First-principles data

formula & space group & system & measured & method & remark & result \\
\hline
ZnSnTe$_2$ & #166 & - & - & PBEsol & - & average DOS within approximately ±0.2 eV of the Fermi level 0.216 states/eV per atom \\
SnGe$_2$Si$_6$C & #8 & - & - & GFN1-xTB (tight binding) & - & Γ-point frequency of the computational cell's topmost phonon branch 539.8 cm^-1 \\
LaCoSi & I41md & on the lattice of LaPdSi & - & r2SCAN & - & mean distance to the closest neighbouring atom 2.707 angstrom; average of the 3 shortest interatomic distances from the Co site 2.459 angstrom \\
ZnHg5S2Te4 & P3m1 & - & - & PBEsol & - & bulk modulus 47 GPa \\
rutile SnO$_2$ & - & biaxially strained by +3% in the (100) plane & unstrained SnO2 (tetragonal, P42/mnm): band gap 3.6 eV & HSE06 & - & theoretical energy gap 2.56 eV \\
BeZn2CdTe4 & P-42m & - & - & PBEsol & - & static dielectric constant 11.0 \\
In$_3$GaAlAs$_2$Sb$_3$ & #8 & - & - & r2SCAN+rVV10 & - & theoretical energy gap 0.35 eV \\
NaGdSe$_2$ & #166 & biaxially strained by -1.6% in the (0001) plane & - & PET-OMat-S (machine-learned potential) & - & strain energy 4.053 meV atom⁻¹; mean in-plane stress σ$_∥$ (positive = tensile) -1.519 GPa \\
PdNi$_4$AlP & #123 & - & - & r2SCAN & - & a-axis length 3.618 angstrom; cell length c 6.356 angstrom; crystallographic density D$_x$ 7.968 g/cm^3; mean distance to the closest neighbouring atom 2.315 angstrom \\
Fr$_2$LuAgBr$_6$ & #225 & uniaxial strain ∥ [110]: -1.5% & - & PBEsol & without LO-TO splitting & top zone-centre optical mode 186 cm^-1 \\
Cs$_3$TeO$_4$F & #215 & biaxially strained by +3% in the (111) plane & - & HSEsol+SOC & - & theoretical energy gap 4.92 eV \\
Cs$_2$Na$_2$OAt$_2$ & #139 & - & - & LDA & - & ΔE$_f$ -1.36 eV per atom \\